compound & system & method & remark & result \\
\hline
reaction Mo((CH3)3CN)2(N(CH3)2)N* → Mo((CH3)3CN)2N* + N(CH3)2* on Mo/N-terminated β-Mo2N(001) & - & RPBE//rev-vdW-DF2 & this method puts whole depositions too far uphill; the program warned about an electronic state & reaction energy (each species adsorbed separately) 0.13 eV \\
(111) surface of silicon with one H atop every top-layer Si atom & etch step (*Si)SiHF2 → *SiH + SiF2(g) (SiF2 leaving), in-plane supercell area: 1.15 nm2 & ωB97M-V//r²SCAN+rVV10 with a CCSD(T) cluster correction & r2SCAN+rVV10 missed its lab check on desorption & reaction energy (to the separated products) 1.64 eV; desorption energy of the gaseous product 0.13 eV \\
a-SiO2 slab with 4.1 surface OH per nm² & reaction O-[C5H13O2Si]* + MoF6 → O-MoF5* + [C5H13O2Si]F at a full inhibitor layer of trimethoxy(propyl)silane (bound by Si(nPr)(OMe)3 + H* → SiC5H13O2* + CH4O; 2.8 per nm²), less one molecule per cell,, 1.45 nm² periodic slab model & optB88-vdW//r²SCAN+rVV10 & not checked against measurements; one patch of a glass that a learned potential made; the separated products may be too high; the slab has a lower form & reaction energy (from the separated reactants to the separated products) 0.15 eV \\
C2H5(a) → CH3CH(a) + H(a) on RhAl(110)-Al/Rh & - & RPBE//rev-vdW-DF2 & not checked against measurements & reaction energy (each species adsorbed separately) 0.26 eV \\
elementary step CHNH* → CNH* + H* on the N-terminated (10-11) surface of ε-phase TaN & - & rev-vdW-DF2 & not checked against measurements & reaction energy (each species adsorbed separately) 0.21 eV \\
surface reaction CCHCHCCCH2CC* + O* ⟶ CCHCHCCCHCC* + OH* on the Ir(211) slab & - & rev-vdW-DF2 & not checked against measurements & reaction energy (each species adsorbed separately) 0.30 eV \\
otherwise H-terminated 4H-SiC(0001) & reaction SiH2(g) → SiH2* (addition to dangling bonds; one Si atom bonds to the bare site) at a bare Si atom, H bonded to a neighbouring Si, A = 0.98 nm² per cell & rev-vdW-DF2//r²SCAN+rVV10 & not checked against measurements; a structure isn't fully relaxed & reaction energy (from the separated reactants to the product) -2.54 eV \\
surface reaction (CH3)3CN* + O* ⟶ CH3C(CH2)(CH3)N* + OH* on the Mo(111) slab & - & optB88-vdW//rev-vdW-DF2 & not checked against measurements & reaction energy (each species adsorbed separately) 0.49 eV \\